[r²SCAN] Rh2O3(II)-type alumina, (211) slab: surface energy = 1.84 J/m2 [expt.: Al2O3 (phase not stated): mean surface energy 0.905 J/m² (polycrystal)]
[r2SCAN+rVV10] RbSb₂Se₄ (#2), (110) slab: surface energy = 0.31 J/m2
[r2SCAN+rVV10] Cd₃MgSe₄ (#215), (110) slab: surface energy = 0.52 J/m2
[r²SCAN] Li2SrZn2Ge2 (R-3m), (0001) surface: surface energy = 0.42 J/m2
[r²SCAN] IrZr₂ (#140), (321) slab: surface energy = 1.99 J/m2
[r²SCAN] Cd₃MgTe₄ (#38), (010) slab: surface energy = 0.37 J/m2
[r2SCAN+rVV10] anti-Th3P4-type Nd₄Sb₃, (111) slab: surface energy = 1.19 J/m2
[r²SCAN] CdGa₄MgS₈ (#81), (201) slab (remark: perhaps lowered by a distortion): surface energy = 0.61 J/m2
[r2SCAN+rVV10] Rb4PbP2Se8 (Ibam), (021) surface: surface energy = 0.30 J/m2
[r²SCAN] Cu₂GeS₄Sr (#154), (01-12) slab: surface energy = 0.57 J/m2
[r²SCAN] Mo₃Si₂V₃ (#155), (21-31) slab: surface energy = 2.98 J/m2
[r²SCAN] HfOZr₄ (#15), (301) slab: surface energy = 1.90 J/m2
[GGA-PBEsol] NSc₂ (#166), (0001) slab: surface energy = 1.43 J/m2
[r2SCAN+rVV10] In5Te (Cm), (310) surface (remark: perhaps lowered by a distortion): surface energy = 0.45 J/m2
[r²SCAN] Cd4O3S (I-42m), (110) surface: surface energy = 0.73 J/m2
[r²SCAN] Hg₄MgS₅ (#119), (001) slab (remark: may be polar): surface energy = 1.35 J/m2